First-principles data

S-site Ti in free-standing 2H-MoS2 single layer was studied in HSE (remark: such values missed their lab check), where its transition level ε(0/+) measured from the VBM equals 0.51 eV, its transition level ε(0/+) measured down from the CBM equals 1.71 eV, its absolute (+1/0) transition level (vacuum level = 0) equals -5.87 eV, its transition level ε(−/0) measured from the VBM equals 2.10 eV, its transition level ε(−/0) measured down from the CBM equals 0.12 eV and its absolute (0/-1) transition level (vacuum level = 0) equals -4.28 eV. Within DD-RSH-CAM, the point defect Na_{In} in ordered In0.75Al0.25As in P-43m (an ordered alloy) (remark: spin-orbit coupling matters here, and is left out; may be too deep; a charge may not be stable) is found to have a transition level ε(−/0) measured from the VBM of 0.45 eV, a transition level ε(−/0) measured down from the CBM of 0.70 eV, a transition level ε(2−/−) measured from the VBM of 0.52 eV and a transition level ε(2−/−) measured down from the CBM of 0.63 eV. Re on Hf's site beside a vacancy of S in free-standing monolayer 1T-HfS2 was studied in dielectric-dependent range-separated hybrid r2SCAN (remark: such values missed their lab check), where its transition level ε(+/2+) measured from the VBM equals 1.39 eV, its transition level ε(+/2+) measured down from the CBM equals 1.67 eV, its absolute (+2/+1) transition level (vacuum level = 0) equals -6.11 eV, its transition level ε(0/+) measured from the VBM equals 1.73 eV, its transition level ε(0/+) measured down from the CBM equals 1.32 eV and its absolute (+1/0) transition level (vacuum level = 0) equals -5.76 eV. Within HISS, the point defect Rh_{Ga} in GaInO4Zn in P2/m (with its cations ordered, net spin 1 μB at charge +1 and 2 μB at charge 0) (remark: this method missed its lab check) is found to have a transition level ε(0/+) measured from the VBM of 1.73 eV and a transition level ε(0/+) measured down from the CBM of 2.31 eV. Within HSE, the point defect Ru_{i} in 2H-MoSe2 (remark: a lower state may be missing; less sure for a partly filled d or f shell; a charge may not be stable; this method missed its lab check) is found to have a transition level ε(+/2+) measured from the VBM of 0.46 eV, a transition level ε(+/2+) measured down from the CBM of 0.95 eV, a transition level ε(0/+) measured from the VBM of 0.60 eV, a transition level ε(0/+) measured down from the CBM of 0.82 eV, a transition level ε(2−/−) measured from the VBM of 1.23 eV and a transition level ε(2−/−) measured down from the CBM of 0.19 eV. Within DD-RSH-CAM, the point defect Fe_{i} in cubic In2O3 (remark: a lower state may be missing; less sure for a partly filled d or f shell; the host's gap may be too wide; this method missed its lab check) is found to have a transition level ε(2+/3+) measured from the VBM of 2.62 eV and a transition level ε(2+/3+) measured down from the CBM of 1.05 eV. Al on Zr's site next to C on O's site in HfZrO4 in Pc (an ordered alloy, in its lowest form at each charge) was studied in DD-r2SCAN (remark: the pair may not be bound; its two charges lie on unlike sites or axes; not checked against measurements), where its transition level ε(3−/0) measured from the VBM equals 4.05 eV, its pressure coefficient of the (0/-3) transition level relative to the valence band maximum equals 8 meV/GPa and its pressure dependence of the (0/-3) level depth below EC, d(EC − ET)/dP equals 6 meV/GPa. The point defect As_{O} in ceria (CeO2) in Fm-3m was studied in DD-RSH-CAM (remark: r2SCAN misplaces the host's 4f levels; an unsure finite-size correction; this method missed its lab check), where its transition level ε(5+/7+) measured from the VBM equals 2.14 eV and its transition level ε(5+/7+) measured down from the CBM equals 3.00 eV. The point defect Co_{Al} in sapphire (Al2O3) was studied in DD-RSH-CAM (remark: less sure for a partly filled d or f shell; the carriers may be the host's own; a charge may not be stable; the host's gap may be too wide; this method missed its lab check), where its transition level ε(2+/4+) measured from the VBM equals 0.79 eV and its transition level ε(2+/4+) measured down from the CBM equals 9.19 eV. Within G₀W₀@r2SCAN + r2SCAN relaxation energies, the point defect Ti_{Al} in ordered In0.125Al0.875N in Cm (an ordered alloy, on the 4b site with 4 N neighbours at a mean 1.90 Å) (remark: less sure for a partly filled d or f shell; the host's gap may be too narrow; not converged with the cell's size; not checked against measurements) is found to have a transition level ε(0/+) measured from the VBM of 3.70 eV. Rh on Si's site in β-Si3N4 in P63/m (in its lowest form at each charge) was studied in r²SCAN (remark: not checked against measurements), where its transition level ε(0/+) measured from the VBM equals 0.72 eV, its pressure coefficient of the (+1/0) transition level relative to the valence band maximum equals 3 meV/GPa and its pressure dependence of the (+1/0) level depth below EC, d(EC − ET)/dP equals 11 meV/GPa. Within r2SCAN with HSE06 band edges, interstitial Fe in MgO in Fm-3m (remark: a lower state may be missing; less sure for a partly filled d or f shell; an unsure finite-size correction; the host's gap may be too narrow) is found to have a transition level ε(2+/3+) measured from the VBM of 1.39 eV and a transition level ε(2+/3+) measured down from the CBM of 5.15 eV. The point defect Cl_{i} in 3C-CSi in F-43m was studied in r2SCAN with HSE06 band edges (remark: a lower state may be missing), where its transition level ε(0/+) measured from the VBM equals 2.14 eV and its transition level ε(0/+) measured down from the CBM equals 0.09 eV. Within HSE, the H_{i}–Mg_{Hf} pair in HfO2 in Pca21 (in its lowest form at each charge) (remark: the pair may not be bound; not checked against measurements) is found to have a transition level ε(3−/−) measured from the VBM of 4.52 eV, a pressure coefficient of the (-1/-3) transition level relative to the valence band maximum of 14 meV/GPa and a pressure dependence of the (-1/-3) level depth below EC, d(EC − ET)/dP of -5 meV/GPa. The point defect Co_{B} in cubic AsB in F-43m was studied in HSE (remark: less sure for a partly filled d or f shell; this method missed its lab check), where its transition level ε(−/0) measured from the VBM equals 0.54 eV and its transition level ε(−/0) measured down from the CBM equals 1.28 eV. Within G₀W₀@r2SCAN + r2SCAN+rVV10 relaxation energies, the point defect Ta_{Ge} in cristobalite-like GeSe2 in I-42d (remark: spin-orbit coupling matters here, and is left out; less sure for a partly filled d or f shell; a charge may not be stable; not converged with the cell's size; not checked against measurements) is found to have a transition level ε(2−/−) measured from the VBM of 2.04 eV.